Compound, Symmetry, Case, Method, Remark, Result
sinoite (disilicon dinitride oxide), -, "(P_Si + F_O) complex, charge -2, atom: F with 1 Si at 1.59 Å, part of the defect", r2SCAN ΔSCF, "such values missed their lab check, which had only other elements", F 1s XPS chemical shift vs. F on the O site (q = +1) -4.25 eV; F 1s initial-state CLS vs. F_O (q = +1) -4.56 eV; final-state contribution to the F 1s core-level shift relative to F on the O site in charge state +1 0.31 eV
ordered Hf0.5Zr0.5O2, Pc, "(F_O + F_O) complex, polar orthorhombic phase, Hf and Zr in alternate (001) planes, charge -2, on the O site with 2 Zr at 2.04 to 2.16 Å and 1 Hf at 2.13 Å and the O site with 2 Zr at 2.03 to 2.16 Å and 1 Hf at 2.13 Å, atom: F with 1 Hf at 2.10 Å, 2 Zr at 2.12 to 2.31 Å, 4 O at 2.45 to 2.72 Å and 1 F at 2.53 Å, part of the defect", PBEsol ΔSCF on r2SCAN geometries, "such values missed their lab check, which had only other elements", F 1s XPS chemical shift vs. F on the O site (q = +1) -0.50 eV
"Ir(111), with a quarter layer of O in fcc hollows (2×2)", -, "F atom (bonded to N; one of 3 alike) of intact adsorbed NF3, coverage 0.98 per nm²", PBEsol ΔSCF on r2SCAN+rVV10 geometries, "not checked against measurements; at best metastable, as a reacted form is lower", F 1s XPS chemical shift referenced to F bonded to N in the free NF3 molecule after addition of the adsorbate-free surface's work function -3.20 eV
pristine tungsten (110) substrate, -, "F atom (bonded to 2 W of the surface; one of 2 alike) of reacted XeF2 (split into Xe (on W) and 2 × F (on W)), surface concentration Γ = 0.88 nm⁻²", RPBE ΔSCF on r2SCAN+rVV10 geometries, not checked against measurements; other products may be lower, F 1s XPS chemical shift referenced to F bonded to Xe in the free XeF2 molecule after addition of the adsorbate-free surface's work function -2.21 eV
non-crystalline Al2O3 carrying 7.2 fluorine atoms per nm² of surface, -, "F atom (bonded to Si) of intact adsorbed SiF4, surface concentration Γ = 0.90 nm⁻²", PBEsol ΔSCF on r2SCAN+rVV10 geometries, "not checked against measurements; one small patch, and a learned potential made the glass; the surface is metastable, as it has a lower form; at best metastable, as a reacted form is lower; a bond of the surface opens", F 1s core-level shift with respect to Si-bound F in gaseous SiF4 -1.30 eV
Ru(0001) fully covered with fcc-site H, -, "F atom (in HF, which has no bond to the surface; bonded to H) of reacted atomic F (turned into HF (with H from the slab, with no bond to the surface)), surface concentration Γ = 0.99 nm⁻²", r2SCAN ΔSCF on r2SCAN+rVV10 geometries, "not checked against measurements; other products may be lower; a charge-transfer final state, so the main line may lie higher", "F 1s XPS chemical shift referenced to F bonded to H in the free HF molecule after addition of the adsorbate-free surface's work function -4.39 eV; final-state effect on the F 1s core-electron binding energy shift from F bonded to H in gaseous HF, with energy scales aligned by adding the adsorbate-free surface's work function -3.60 eV"
α-quartz SiO2, P3221, "interstitial F, charge -1, atom: F with 1 Si at 1.72 Å, part of the defect", PBEsol ΔSCF on r2SCAN geometries, "such values missed their lab check, which had only other elements", F 1s XPS chemical shift vs. F on the O site (q = +1) -7.09 eV
Si(100)-(2×1) with the dangling bond of every dimer atom saturated by one H, -, "F atom (in FN; bonded to N) of reacted NF3 (split into FN (on Si) and 2 × F (on Si)), surface concentration Γ = 0.85 nm⁻²", PBEsol ΔSCF on r2SCAN+rVV10 geometries, "not checked against measurements; other products may be lower; less sure, as electrons probably drifted into a level that the hole pulls down", F 1s core-level shift with respect to N-bound F in gaseous NF3 -5.08 eV
zinc blende Si0.5Ge0.5, -, "(F_i + P_Si) complex, an ordered alloy, charge 0, atom: F with 1 Si at 1.84 Å, part of the defect", HSE06 ΔSCF on r2SCAN geometries, "such values missed their lab check, which had only other elements; one k-point can split like atoms by about 0.3 eV", F 1s core-level binding energy shift relative to interstitial F in charge state -1 0.32 eV
"OH-terminated m-HfO2(-111) (terminal OH: 2.3 nm⁻², bridging OH: 2.3 nm⁻²)", -, "F atom (bonded to Hf of the surface; accepting an H bond from O) of reacted HF (split into F (on Hf) and H (on O)), surface concentration Γ = 0.76 nm⁻²", PBEsol ΔSCF on r2SCAN+rVV10 geometries, not checked against measurements; other products may be lower, F 1s core-level shift with respect to H-bound F in gaseous HF -4.82 eV
anatase (titanium dioxide), -, "(Mg_Ti + F_O) complex, charge -1, atom: F with 2 Ti at 2.07 Å, 1 Mg at 2.09 Å and 2 O at 2.52 to 2.53 Å, part of the defect", PBEsol ΔSCF on r2SCAN geometries, "such values missed their lab check, which had only other elements", F 1s XPS chemical shift vs. F on the O site (q = +1) -0.24 eV
monoclinic zirconia, P2_1/c, "(V_Zr + F_O) complex, charge -3, on the O site with 3 Zr at 2.05 to 2.16 Å, atom: F with 2 Zr at 2.08 to 2.18 Å and 2 O at 2.52 to 2.69 Å, part of the defect", r2SCAN ΔSCF, "such values missed their lab check, which had only other elements", F 1s XPS chemical shift vs. F on the O site (q = +1) -1.84 eV; F 1s initial-state CLS vs. F_O (q = +1) -1.77 eV; final-state contribution to the F 1s core-level shift relative to F on the O site in charge state +1 -0.07 eV
bare RuAl(110), -, "F atom (in CF; bonded to C) of reacted CF3 (split into CF (on Ru) and 2 × F (on Al and Ru)), coverage 1.00 per nm²", PBEsol ΔSCF on r2SCAN+rVV10 geometries, not checked against measurements; other products may be lower, F 1s XPS chemical shift referenced to F bonded to H in the free HF molecule after addition of the adsorbate-free surface's work function -1.69 eV
a-Si3N4 with 4.3 NH2/nm² and 4.3 NH/nm², -, "F atom (bonded to W, and to Si of the surface) of intact adsorbed WF6, surface concentration Γ = 0.86 nm⁻²", HSE06 ΔSCF on r2SCAN+rVV10 geometries, "not checked against measurements; one small patch, and a learned potential made the glass; the surface is metastable, as it has a lower form; partly dissociated, with a bond stretched by over 18%", F 1s core-level shift with respect to W-bound F in gaseous WF6 -4.24 eV
4H-SiC(0001) surface with each topmost Si atom capped by one H atom, -, "F atom (in CHF2; bonded to C; one of 2 alike) of reacted CF2 (turned into CHF2 (with H from the slab, on Si)), surface concentration Γ = 1.02 nm⁻²", PBEsol ΔSCF on r2SCAN+rVV10 geometries, not checked against measurements; other products may be lower, F 1s core-level shift with respect to C-bound F in gaseous CF2 -3.94 eV
clean amorphous InGaZnO4 surface, -, "F atom (bonded to Zn and Ga of the surface) of reacted CF2 (split into CF (on Ga and O) and F (on Ga and Zn)), surface concentration Γ = 0.86 nm⁻²", r2SCAN ΔSCF on r2SCAN+rVV10 geometries, "not checked against measurements; one small patch, and a learned potential made the glass; other products may be lower", "F 1s core-level shift with respect to C-bound F in gaseous CF2 -5.29 eV; F 1s CLS in the initial-state approximation, relative to F bonded to C in isolated CF2 molecules -2.77 eV; final-state effect on the F 1s core-electron binding energy shift from F bonded to C in gaseous CF2 -2.52 eV"